First-principles data

[r2SCAN+rVV10] cesium copper oxide (CsCuO₂) (Fd-3m): heat of formation = -0.93 eV/atom
[r2SCAN+rVV10] Ba2ThP2S (P63/mmc): heat of formation = -1.83 eV/atom
[r2SCAN meta-GGA] SrCaCu4S4 (P-3m1): heat of formation = -1.09 eV/atom
[r2SCAN+U] lanthanum cobalt oxide (La₂Co₂O₅) (Ima2): heat of formation = -2.62 eV/atom
[r2SCAN meta-GGA] CuZnGeO₄ (Pccm): heat of formation = -1.38 eV/atom
[r2SCAN meta-GGA] sodium thorium tin sulfide (Na₂ThSnS₄) (P2/m): heat of formation = -1.51 eV/atom
[DFT (PBE)] barium tantalum oxide (Ba₃Ta₂O₈) (R-3): heat of formation = -2.98 eV/atom
[DFT (PBE)] Mn3S16 (P1): heat of formation = -0.24 eV/atom
[r2SCAN meta-GGA] EuSO₄ (F-43m): heat of formation = -2.10 eV/atom
[r2SCAN meta-GGA] Ra2SrMoO6 (P21): heat of formation = -2.69 eV/atom
[r2SCAN meta-GGA] titanium oxide (TiO₂) (I4/mmm): heat of formation = -3.21 eV/atom; vs experimental value: TiO2 (tetragonal (γ)): formation enthalpy -944 kJ/mol (298 K)
[r2SCAN meta-GGA] Sr-Ca-Mg-Ag compound SrCaMgAg (F-43m): heat of formation = -0.09 eV/atom